| crystal | space group | system | theory | remark | result |
|---|---|---|---|---|---|
| amorphous-phase InGaZnO4 | - | In atom (bonded to 6 O; 3.86 Å from the defect) at an O vacancy (charge 0; the missing O was bonded to 1 In and 3 Ga; nearest metals Ga at 1.8 Å, Ga at 2.3 Å, Ga at 2.3 Å, In at 2.4 Å and Ga at 3.6 Å) | HSE06 on r2SCAN geometries | such values missed their lab check, which had only other elements; a learned potential made the glass; it may ionize in a larger cell | ¹¹⁵In quadrupole coupling C_Q (eQV_zz/h) -219 MHz |
| the reaction SiOCH(CH2N(CH3)2)(CH3)* → dmap* + Si* on Ni/Si-terminated NiSi(111) | - | dmap: 1-dimethylamino-2-propoxide | r2SCAN+rVV10//rev-vdW-DF2 | the same calculation in rev-vdW-DF2 missed its lab check; a lower path, on which other bonds change too, may exist; a much lower path may exist | barrier height from the adsorbed reactant to the transition state 1.32 eV |
| reaction SiCH3* + H* → CH4* + Si* on Si-terminated ZrSi2(021) (axes c < a < b) | - | - | rev-vdW-DF2 | - | TS C···Si distance (bond cleavage) 2.20 Å; forming C-H bond distance at the TS 1.43 Å; abs(ν_imag) at the TS, rigid slab 1386 cm-1; Bader charge on the adsorbate in the transition state (net) -0.17 e; zero-point vibrational energy correction to the forward reaction barrier -0.10 eV |
| the gas-phase reaction RhCl(CO)2 → Rh(CO)2 + Cl | - | - | a collision-limit estimate on ωB97M-V//PBE0-D3(BJ) | not checked against measurements | log10 of the upper-bound first-order rate constant (s⁻¹) in the high-pressure limit at 200 °C -22.7; log10 of the upper-bound first-order rate constant (s⁻¹) in the high-pressure limit at 300 °C -15.8; log10 of the upper-bound first-order rate constant (s⁻¹) in the high-pressure limit at 400 °C -10.9 |
| reaction Ru(dmpd)* + H* → Ru* + Hdmpd* on Ru(0001) | - | Hdmpd: 2,4-dimethyl-1,3-pentadiene, dmpd: 2,4-dimethylpentadienyl | harmonic transition-state theory on r2SCAN+rVV10//rev-vdW-DF2 | the same calculation in rev-vdW-DF2 missed its lab check on barriers; the saddle is only one stage's, and another may be higher; DFT didn't follow the whole path | log10 of the forward reaction rate per site in s⁻¹ at unit coverages and 200 °C -3.4; log10 of the forward reaction rate per site in s⁻¹ at unit coverages and 300 °C -0.6; log10 of the forward reaction rate per site in s⁻¹ at unit coverages and 400 °C 1.3; log10(k_rev/s⁻¹) at 300 °C, per site at unit coverages 2.6 |
| H at an interstitial site in amorphous Ga-Zn oxide (Ga:Zn = 1:2 at. ratio) | - | E_F at the CBM, referenced to ½H2 | DD-PBE0 | a learned potential made the glass; not checked against measurements | sample-to-sample standard deviation of E_form at the most favourable site, charge state +1 0.23 eV; between-sample standard deviation of the formation energy at the energetically most favorable site for charge -1, with the -1 state restricted to the hydride 0.25 eV |
| W on Ru's site in amorphous Ru37Ta37N26 | - | mean over sites | RPBE on r2SCAN geometries | not checked against measurements; a learned potential made the glass; only 2 sites gave a value | substitutional formation energy referenced to bulk W and bulk Ru 0.64 eV |
| amorphous SiO2 with a surface OH density of 4.1 nm⁻² | - | Si atom (bonded to 2 Cl, and to O of the surface) of intact adsorbed SiCl2, adsorbed at an areal density of 0.69/nm² | r2SCAN ΔSCF on r2SCAN+rVV10 geometries | not checked against measurements; one small patch, and a learned potential made the glass; the surface is metastable, as it has a lower form; at best metastable, as a reacted form is lower | silicon 2p3/2 core-electron binding energy shift (ΔCEBE) from Si bonded to 2 Cl in gaseous SiCl2 -1.38 eV; Si 2p3/2 CLS in the initial-state approximation, relative to Si bonded to 2 Cl in an isolated SiCl2 molecule -0.55 eV; Si 2p3/2 core-level shift minus its initial-state part, relative to Si bonded to 2 Cl in gas-phase SiCl2 -0.83 eV |
| 3C-SiC | F-43m, No. 216 | interstitial nitrogen, 3C polytype, charge +2, C2v symmetry, local vibrational mode: the only one, mainly a stretch of C-N | PBEsol at r2SCAN's lattice | - | harm. freq. 1503 cm-1 |
| gas-phase electron-impact dissociative ionization e + WOS2 → WOS⁺ + S + 2e | - | - | PBE0-D3(BJ)//ωB97X-D3(BJ) | not checked against measurements | thermochemical threshold E_th(0 K) 12.99 eV |
| amorphous In-Zn oxide (In:Zn = 1:3) | - | O atom (bonded to 3 In and 1 Zn at 2.02 to 2.45 Å), defect-free, quenched sample 1 | r²SCAN | such values missed their lab check; a learned potential made the glass | ¹⁷O quadrupolar coupling constant C_Q 4.14 MHz; quadrupole asymmetry parameter η 0.40 |
| substitutional N on the O site in amorphous In-Zn-O (In:Zn = 1:1) | - | - | HSE06 | a learned potential made the glass; not checked against measurements, and a related check on crystals missed; a single hole may be bound too weakly | standard deviation over sites of the effective correlation energy U 0.53 eV |
| GaN | - | interstitial boron, 1×10²⁰ cm⁻³ of defects in the +3 charge state, neglecting phonon-carrier scattering | r2SCAN + T-matrix and Boltzmann transport | this method missed its lab check on dopants that give free carriers; the defect's scattering is probably a little low | avg. phonon-defect scattering rate (ΔIFC only, f = 1 THz) 0.45 ns⁻¹; avg. phonon-defect scattering rate (ΔIFC only, f = 1.5 THz) 4.1 ns⁻¹; avg. phonon-defect scattering rate (ΔIFC only, f = 2 THz) 50 ns⁻¹; avg. phonon-defect scattering rate (ΔIFC only, f = 3 THz) 110 ns⁻¹; avg. phonon-defect scattering rate (ΔIFC only, f = 4 THz) 97 ns⁻¹; avg. phonon-defect scattering rate (ΔIFC only, f = 6 THz) 120 ns⁻¹ |
| β-Si3N4(0001) with 6.0 NH2 and 6.0 NH per nm² | - | Si atom (bonded to 2 Cl, and to N of the surface) of intact adsorbed SiCl2, coverage 0.67 per nm² | r2SCAN ΔSCF on r2SCAN+rVV10 geometries | its lab check passed, but had no case like this; at best metastable, as a reacted form is lower | Si 2p3/2 XPS peak position on a binding-energy scale zeroed at the adsorbate-free surface's vacuum level and calibrated with one measured line 105.24 eV; Si 2p3/2 relative binding energy (substrate line set to zero) 0.57 eV; initial-state Si 2p3/2 chemical shift referenced to the substrate signal 0.25 eV; relaxation contribution to the Si 2p3/2 chemical shift with respect to the substrate peak 0.32 eV |
| the reaction TiI* → Ti* + I* on Si-terminated C49-TiSi2(021) (axes a < c < b) | - | - | optB88-vdW//rev-vdW-DF2 | the same calculation in rev-vdW-DF2 missed its lab check; the surface itself rearranges | barrier height from the adsorbed reactant to the transition state 0.79 eV |
| Si nitride Si-N bond cleavage by H3PO4 + H3O⁺ (Si(NH2)2(OH)-NHSiH3 cluster, water as solvent) | - | associative reaction path, 1 M etchant as a preformed complex, 3 added explicit waters | PBE0-D3(BJ)/SMD//B3LYP-D4 | this method missed its lab check | free energy of adduct intermediate IM3 with respect to the isolated reactants at 25 °C -78.6 kJ mol⁻¹; product-complex free energy at 25 °C, referenced to the free reactants -138.8 kJ mol⁻¹ |